Q: What does r2SCAN on HSE06 geometries give for the Hf_{Si}–Al_{Si} complex in beta-trisilicon tetranitride (charge 0, spin 1/2, about Cs symmetry, nucleus: N with 3 Si at 1.75 to 1.77 Å, 2.83 Å from the atom with the most spin, mean of 2 alike)?
A: The ¹⁴N quadrupole coupling constant e²qQ/h is -1.18 MHz and the atomic spin population (Voronoi partitioning) is 0.109 electrons.

Task: estimate the r2SCAN on HSE06 geometries result for the Sc_{Al}–Ca_{Al} complex in aluminium nitride (AlN) (charge +1, spin 1, about Cs symmetry, nucleus: N with 3 Al at 1.90 to 1.94 Å and 1 Ca at 2.22 Å, with the most spin, mean of 2 alike).
Answer: ¹⁴N quadrupole coupling constant e²qQ/h 4.67 MHz and atomic spin population (Voronoi partitioning) 0.694 electrons

Task: estimate the r2SCAN on HSE06 geometries result for the Hᵢ–N_{B} complex in h-boron nitride (P6₃/mmc, no. 194) (at the measured lattice, charge -2, spin 1/2, about C1 symmetry, nucleus: N with 3 B at 1.42 to 1.53 Å, 2.49 Å from the atom with the most spin).
Answer: ¹⁴N quadrupole coupling constant e²qQ/h -0.53 MHz and atomic spin population (Voronoi partitioning) 0.019 electrons

Task: estimate the r2SCAN on HSE06 geometries result for Rhᵢ in gallium(III) nitride (GaN) (charge +1, spin 1, about C3v symmetry, nucleus: N with 4 Ga at 1.94 to 1.95 Å, 5.52 Å from the atom with the most spin, mean of 3 alike).
Answer: ¹⁴N quadrupole coupling constant e²qQ/h 0.05 MHz and atomic spin population (Voronoi partitioning) 0.008 electrons

Task: estimate the HSE06 hybrid DFT result for the Nᵢ–Bi_{Si} complex in elemental silicon (Si) (charge +1, spin 1/2, about Cs symmetry, nucleus: N with 3 Si at 1.73 to 1.76 Å, part of the defect, 1.73 Å from the atom with the most spin) (remark: sensitive to the k-mesh).
Answer: ¹⁴N quadrupole coupling constant e²qQ/h -2.43 MHz, EFG asymmetry (Vxx − Vyy)/Vzz 0.54, atomic spin population (Voronoi partitioning) 0.031 electrons, l = 0 projected spin population in the atom's PAW sphere 0.003 electrons and p contribution to the site's PAW-sphere spin magnetisation 0.014 electrons

Q: What does r2SCAN on HSE06 geometries give for the N_{O}–Li_{Mg} complex in magnesia (MgO) (charge 0, spin 1, about C2v symmetry, nucleus: N with 5 Mg at 2.19 to 2.25 Å and 1 Li at 2.28 Å, part of the defect and with the most spin)?
A: The ¹⁴N quadrupole coupling constant e²qQ/h is -7.01 MHz and the atomic spin population (Voronoi partitioning) is 1.501 electrons.

Q: What does PBEsol on HSE06 geometries give for Ge on La's site next to N on O's site in hexagonal La2O3 (P-3m1) (charge +1, spin 1/2, on the O site with 4 La at a mean 2.39 Å, about C1 symmetry, nucleus: N with 1 Ge at 1.83 Å and 4 La at 2.61 to 3.26 Å, part of the defect and with the most spin) (remark: this charge is never the stable one; the sign means little, as η is near 1)?
A: The ¹⁴N quadrupole coupling constant e²qQ/h is 3.71 MHz.

Task: estimate the r2SCAN on HSE06 geometries result for the N_{C}–Be_{C} complex in diamond (carbon) (charge 0, spin 1/2, about Cs symmetry, nucleus: N with 3 C at 1.50 to 1.51 Å and 1 Be at 1.62 Å, part of the defect, 2.75 Å from the atom with the most spin).
Answer: ¹⁴N quadrupole coupling constant e²qQ/h -5.21 MHz and atomic spin population (Voronoi partitioning) 0.004 electrons